{"compound": "tetragonal Zr₄CoPd₄Pb₄", "space_group": "P4̄2m", "system": "double counting: fixed, bands: r2scan, kelvin: 600", "method": "r2SCAN+DMFT at 600 K with a fixed double counting, paramagnetic", "paramagnet's gap by DMFT [eV]": 0.0, "mass enhancement by DMFT": 1.26, "electronic heat capacity coefficient γ by DMFT, per formula unit [mJ/(mol K²)]": 29.1, "paramagnet's largest lasting local moment along one axis by DMFT [μB]": 0.44, "largest instantaneous local moment along one axis by DMFT [μB]": 1.45}
{"compound": "monoclinic NiGeRuO₅", "space_group": "Cc", "method": "r2SCAN+U", "density [g/cm³]": 6.37, "energy above competing phases [meV/atom]": 112}